DFT results

- PdNb2 (I4/mcm): HSE12 (remark: without LO-TO splitting) highest-frequency Γ mode without LO–TO splitting 321 cm⁻¹